Simulation summary

formula	symmetry	case	method	remark	result
AlAs (space group F-43m) doped with 6.8×10²⁰ cm⁻³ S occupying 3.12% of the As sublattice	-	neutral dopants on a regular lattice, r2SCAN cell of the dopant-free crystal, SOC off	LAK on r2SCAN geometries	not checked against measurements	εF − εc 0.292 eV
bare monoclinic HfO2(001)	-	C atom (in C5HF6O2; bonded to H and 2 C) of reacted hexafluoroacetylacetone (enol) (split into C5HF6O2 (on Hf and O) and H (on O)), coverage 0.95 per nm²	r2SCAN ΔSCF on r2SCAN+rVV10 geometries	its lab check passed, but had no case like this; the surface is metastable, as it has a lower form; other products may be lower	C 1s core ionization energy (relative to the vacuum level of the surface with no adsorbate, calibrated using one experimental peak) 289.50 eV
amorphous gallium-zinc oxide (1:1 Ga:Zn)	-	Ga atom (with a share of the trapped electrons; neighbours O at 1.83, 1.99 and 1.99 Å; nearest metal Zn at 2.52 Å; 3.05 Å from the defect) at interstitial H (charge -1; as a hydroxyl; nearest metals Zn at 2.3 Å, Zn at 2.5 Å, Zn at 2.6 Å, Zn at 2.6 Å and Ga at 2.8 Å)	LAK ΔSCF on r2SCAN geometries	not checked against measurements; a learned potential made the glass; metals trap two of the electrons; without the cell's charged background, about 0.2 eV higher per unit of positive charge	ΔEB(Ga 2p) with respect to the pristine-film Ga average -0.60 eV
SiO2 on Si(001) (model 3)	-	O atom (bonded to 2 Si at 1.64 to 1.65 Å with an angle of 142°; 2.3 Å from the defect's centre; 0.1 Å into the Si from the interface) at a regular Si-Si bond with added O (charge 0; 1.5 Å into the Si from the interface) in a stack	HSE06	one small model of the interface	ground-state IAO charge of O -0.89 e
gas-phase dissociative electron attachment e⁻ + Mg(NHMe)(NEtMe) → Mg(NEtMe)⁻ + NHMe	-	-	CCSD(T)//ωB97X-D3(BJ)	not checked against measurements	0 K thermochemical threshold energy 2.09 eV
α-cristobalite SiO2(101) with 4.9 single silanols per nm²	-	band of the Si-O stretch of OH bonded to Si (mixed with the bend of OH bonded to Si; motion of the slab's own bonds; 6 modes per cell) at the reacting site before the step O-H* + SiMe3(OEt) → O-SiMe2(OEt)* + CH4, 1.6 nm² cell	PBEsol	not checked against measurements; rough, from few k-points	sum of the two in-plane components of the infrared intensity per cell 790 km/mol
zinc blende AlN with Ga on 12.5% of the cation sites and Gd on 12.5% of the cation sites	-	stress-free, one quasi-random Al36Ga6Gd6N48 cell	r2SCAN	not checked against measurements	E − Ewz 41.4 meV per formula unit
beta-Ga2O3	C2/m	C on O's site next to Li on Ga's site, charge +2, on the O site with 3 Ga at 1.84 to 1.94 Å, the O site with 4 Ga at 1.87 to 2.07 Å and the Ga site with 6 O at 1.94 to 2.08 Å, atom: Li with 4 O at 1.81 to 2.25 Å and 1 C at 2.39 Å, part of the defect	r2SCAN	-	ground-state Bader charge of Li 0.85 e